PET-OMat-S (machine-learned potential) gives Si6GeC3Sn2 (P1) a bulk modulus of 79 GPa.
PBEsol predicts that a neutral Ge vacancy (site 2 of 4) in Sn3Ge2 (Cm) (30-atom cell) has a mean outward shift of the defect site's first shell of neighbours of -0.459 Å and a largest shift of a host atom of 0.744 Å.
PBE+D3(BJ) gives a nanosheet of paraguanajuatite (dibismuth triselenide) (2-layer stack) an electron affinity of 5.1 eV.
LDA gives the (10-10) surface of ZnTe (P63mc) (3.7 Å film) (remark: doubtful: it includes the strain energy of another functional's geometry) a surface energy of 0.4 J/m2. As measured, ZnTe (F-43m) has a surface energy of 0.56 J/m² ((110) face, fracture energy, fracture experiments).